With r2SCAN, we obtain for the (301) surface of Pr2ScSi2 (P4/mbm) a γ_surf of 1.27 J m-2.
With r²SCAN+rVV10, we obtain for Li₂BaAs (110) (P4/nmm) a γ_surf of 0.58 J m-2.
Calculations on the (10-14) surface of YZnGe (P63/mmc) with r2SCAN yield a γ_surf of 1.19 J m-2.
Calculations on fct CoPt (201) with r2SCAN yield a γ_surf of 2.04 J m-2.
Calculations on the (11-20) surface of Zr3N (P6322) with r2SCAN yield a γ_surf of 2.12 J m-2.
Calculations on LaIr₂Ge₂ (102) (P4/nmm) with r²SCAN+rVV10 yield a γ_surf of 1.73 J m-2.
With r2SCAN, we obtain for the (001) surface of Sr2Mg(BO3)2 (C2/m) a γ_surf of 0.60 J m-2.
With PBEsol, we obtain for VCoAl (001) (Cmcm) (no spin) a γ_surf of 2.61 J m-2.